Simulation summary

Q: What does RPA+rSE@PBEsol//r²SCAN+rVV10 give for SiCl4/diamond(100)-(2×1) with one H on every dimer atom (non-dissociative adsorption, θ = 0.99 nm⁻²) (remark: not checked against measurements)?
A: The E_ads (negative for stable adsorption) is -0.33 eV.

Q: What does r²SCAN + transition-state theory give for interstitial hydrogen in amorphous indium gallium zinc oxide (In:Ga:Zn = 1:3:6) (structure 4, 154 atoms per cell) (remark: a learned potential made the glass; the activation energy is too high, to judge by measurements)?
A: The base-10 logarithm of the defect diffusivity in cm²/s at 100 °C in the +1 charge state is -14.2, the base-10 logarithm of the defect diffusivity in cm²/s at 200 °C in the +1 charge state is -11.5, the base-10 logarithm of the defect diffusivity in cm²/s at 300 °C in the +1 charge state is -9.8 and the base-10 logarithm of the defect diffusivity in cm²/s at 400 °C in the +1 charge state is -8.6.

Q: What does PBEsol ΔSCF on r²SCAN+rVV10 geometries give for a surface Ga atom (bonded to 5 O; 2.1 Å below the adsorbate-free surface's top heavy atom) beside intact adsorbed InCl3 on amorphous InGaZnO4 with 6.9 OH per nm² (coverage 0.86 per nm²) (remark: its lab check passed, but had no case like this; one small patch, and a learned potential made the glass; the surface is metastable, as it has a lower form; partly dissociated, with a bond stretched by over 18%; a bond of the surface opens)?
A: The ΔBE(Ga 2p3/2) vs. the substrate peak is 0.14 eV.

Task: estimate the scalar-relativistic PBE0 result for an isolated system of one neutral selenium atom and one neutral barium atom (lowest-energy state found, with respect to the isolated atoms) (remark: not checked against measurements).
Answer: interaction energy ΔE_int at 2.2 Å -2.133 eV and interaction energy ΔE_int at 2.4 Å -3.692 eV

Q: What does HSE06 give for N_O in amorphous In-Ga-Zn-O (In:Ga:Zn = 3:1:1) (EF at CBM, vs. ½N2 and ½O2, original O-site coordination: 1 Ga (1.83 Å) + 2 In (2.07, 2.20 Å)) (remark: a learned potential made the glass; not checked against measurements, and a related check on crystals missed; one site in one model)?
A: The charged-state formation energy (q = +1) is 5.11 eV and the charged-state formation energy (q = -1) is 4.32 eV.

Task: estimate the r²SCAN-D4/SMD//B3LYP-D4 with no outer waters result for the aqueous conversion of [Cu(H2O)4]⁺ (tetrahedral, singlet) to [Cu(H2O)3]⁺ (T-shaped, singlet) (mass-balanced with liquid-phase water) (remark: not checked against measurements).
Answer: standard Gibbs energy difference (products − reactants) at 25 °C -4.4 kJ mol⁻¹

Task: estimate the PBE0-D3(BJ)/SMD//B3LYP-D4 result for the wet-chemical oxidation of the Ge-Ge bond in a GeH(GeH3)F-GeH3 cluster representing germanium by aqueous HO2⁻ (1 M etchant, +3 explicit H2O, multi-step oxidation) (remark: this method missed its lab check).
Answer: ΔG(separated reactants → reactant complex) at 25 °C 21.8 kJ mol⁻¹, Gibbs energy of the addition intermediate at 25 °C measured from the isolated reactants -5.7 kJ mol⁻¹, G(TS2) − G(separated reactants) at 25 °C (TS2: Ge–O formation, Ge–Ge and O–O cleavage) 63.4 kJ mol⁻¹ and ΔG of the product complex vs. separated reactants (25 °C) -355.6 kJ mol⁻¹

Q: What does rev-vdW-DF2//r²SCAN+rVV10 give for SiCl4 on H-terminated Ge(111), all top-layer Ge dangling bonds capped by H (non-dissociative adsorption, θ = 0.80 nm⁻²) (remark: not checked against measurements)?
A: The E_ads (negative for stable adsorption) is -0.26 eV.